{"formula": "interstitial H near the interface of amorphous Al2O3 on amorphous InGa3Zn2O8", "case": "1.3 Å into the amorphous InGa3Zn2O8 from interface 2, bonded to 1 O at charge +1, bonded to 1 Ga + 1 In at charge -1", "xc": "TASK", "remark": "one site in one model; a metastable level in HSE06; not converged with the cell's size; its depth differs with its charge; the same calculation in HSE06 missed its lab check", "transition level above valence band of amorphous InGa3Zn2O8 (0/-1) [eV]": 1.11}
{"formula": "V_O + S near the interface of a-HfO2 on a-InGa3Zn2O8", "case": "0.7 Å deep in a-InGa3Zn2O8, measured from interface 1", "xc": "HISS", "remark": "one site in one model; a metastable level in HSE06; includes a wider rearrangement of the stack; its depth differs with its charge; the same calculation in HSE06 missed its lab check", "transition level above valence band of amorphous InGa3Zn2O8 (+3/+2) [eV]": 2.70}